{"formula": "rhombohedral TaV₃O₆", "sg": "R3", "xc": "r2SCAN+U", "calculated density [g/cc]": 6.59, "decomposition energy ΔEd (compound minus competing phases) [meV per atom]": -15}
{"formula": "cubic TiTaW₂", "sg": "Fm3̄m", "xc": "DFT (r2SCAN)", "calculated density [g/cc]": 15.13, "decomposition energy ΔEd (compound minus competing phases) [meV per atom]": 99, "crystal binding energy relative to isolated atoms [eV/atom]": 7.13, "N(EF) [per eV per atom]": 1.13}
{"formula": "rhombohedral tin(II) selenide", "sg": "R3̄m", "expt.": "SnSe (Pnma): cohesive energy = 619 kJ/mol (heats of formation); SnSe (orthorhombic, Pnma): density = 6.174 g/cm³", "xc": "r2SCAN+rVV10", "calculated density [g/cc]": 5.65, "crystal binding energy relative to isolated atoms [eV/atom]": 3.50}
{"formula": "Mo2Tc5Ge2", "sg": "Cmcm", "xc": "DFT (r2SCAN)", "calculated density [g/cc]": 10.59, "crystal binding energy relative to isolated atoms [eV/atom]": 5.66, "N(EF) [per eV per atom]": 0.578}
{"formula": "triclinic Tl₂AgGa₃Al₄S₁₂", "sg": "P1", "xc": "DFT (r2SCAN)", "calculated density [g/cc]": 3.87, "decomposition energy ΔEd (compound minus competing phases) [meV per atom]": 24, "crystal binding energy relative to isolated atoms [eV/atom]": 3.93}
{"formula": "orthorhombic nickel ditelluride", "sg": "Pnma", "expt.": "NiTe2 (P-3m1): density = 7.72 g/cm³ (directly measured)", "xc": "DFT (PBEsol)", "calculated density [g/cc]": 7.97, "decomposition energy ΔEd (compound minus competing phases) [meV per atom]": 18, "N(EF) [per eV per atom]": 0.51}
{"formula": "tetragonal Ge₃O₄(AsO₄)", "sg": "P4̄", "xc": "DFT (r2SCAN)", "calculated density [g/cc]": 3.50, "decomposition energy ΔEd (compound minus competing phases) [meV per atom]": 214, "crystal binding energy relative to isolated atoms [eV/atom]": 4.53}
{"formula": "orthorhombic magnesium tin nitride", "xc": "DFT (r2SCAN)", "calculated density [g/cc]": 5.10, "decomposition energy ΔEd (compound minus competing phases) [meV per atom]": -111, "crystal binding energy relative to isolated atoms [eV/atom]": 4.14}
{"formula": "rhombohedral CoBe₈Ga", "sg": "R3̄m", "xc": "DFT (r2SCAN)", "calculated density [g/cc]": 3.77, "decomposition energy ΔEd (compound minus competing phases) [meV per atom]": 126, "crystal binding energy relative to isolated atoms [eV/atom]": 3.78, "N(EF) [per eV per atom]": 0.24}
{"formula": "monoclinic bismuth manganite", "sg": "Cc", "expt.": "BiMnO3 (perovskite): density = 8.43 g/cm³ (from unit-cell volume)", "xc": "r2SCAN+U", "calculated density [g/cc]": 8.34, "N(EF) [per eV per atom]": 0.08}
{"formula": "cubic Ba₂ZnSbO₆", "sg": "Fm3̄m", "xc": "r2SCAN+rVV10", "calculated density [g/cc]": 6.82, "decomposition energy ΔEd (compound minus competing phases) [meV per atom]": 51, "crystal binding energy relative to isolated atoms [eV/atom]": 4.84, "N(EF) [per eV per atom]": 0.65}
{"formula": "tetragonal Li₂Mn₂GeAs", "sg": "P4mm", "xc": "DFT (r2SCAN)", "calculated density [g/cc]": 4.41, "decomposition energy ΔEd (compound minus competing phases) [meV per atom]": 78, "crystal binding energy relative to isolated atoms [eV/atom]": 3.18, "N(EF) [per eV per atom]": 0.40}
{"formula": "trigonal ScAl₅N₄", "sg": "P3m1", "xc": "DFT (r2SCAN)", "calculated density [g/cc]": 3.10, "crystal binding energy relative to isolated atoms [eV/atom]": 5.35, "N(EF) [per eV per atom]": 0.136}
{"formula": "tetragonal Ba₄SrSn₅O₁₅", "sg": "P4/mmm", "xc": "r2SCAN+rVV10", "calculated density [g/cc]": 7.06, "decomposition energy ΔEd (compound minus competing phases) [meV per atom]": 8, "crystal binding energy relative to isolated atoms [eV/atom]": 5.39}
{"formula": "monoclinic InV₃O₉", "sg": "C2/m", "xc": "r2SCAN+rVV10", "calculated density [g/cc]": 4.49, "crystal binding energy relative to isolated atoms [eV/atom]": 5.71}
{"formula": "Y7In2CN4", "sg": "P-3m1", "xc": "DFT (r2SCAN)", "calculated density [g/cc]": 5.81, "decomposition energy ΔEd (compound minus competing phases) [meV per atom]": 57, "crystal binding energy relative to isolated atoms [eV/atom]": 5.65, "N(EF) [per eV per atom]": 0.18}
{"formula": "orthorhombic Hf₂BN", "sg": "Cmcm", "xc": "DFT (r2SCAN)", "calculated density [g/cc]": 12.91, "decomposition energy ΔEd (compound minus competing phases) [meV per atom]": 63, "crystal binding energy relative to isolated atoms [eV/atom]": 7.27, "N(EF) [per eV per atom]": 0.24}
{"formula": "tetragonal TiTaN₂", "sg": "P4/mmm", "xc": "DFT (r2SCAN)", "calculated density [g/cc]": 10.56, "decomposition energy ΔEd (compound minus competing phases) [meV per atom]": 154, "crystal binding energy relative to isolated atoms [eV/atom]": 7.05, "N(EF) [per eV per atom]": 0.42}
{"formula": "hexagonal Sc₄Si₇", "sg": "P6̄m2", "xc": "DFT (PBEsol)", "calculated density [g/cc]": 3.45, "N(EF) [per eV per atom]": 0.22}